Simulation summary

magnesium at the (11-23)[1-100] symmetric tilt grain boundary in hcp ruthenium, substituting on the most open Ru site, one solute atom per 0.83 nm² / r2SCAN (remark: this method missed its lab check) / segregation energy ΔE_seg from a bulk Ru substitutional site (negative if bound) -1.29 eV
reaction of HfFI3 with HI to form HfI4 and HF in the gas phase / r²SCAN-D4//ωB97X-D3(BJ) (remark: the same calculation in ωB97M-V missed its lab check on transition metals' reaction enthalpies) / enthalpy of reaction at 298 K 44.4 kJ mol⁻¹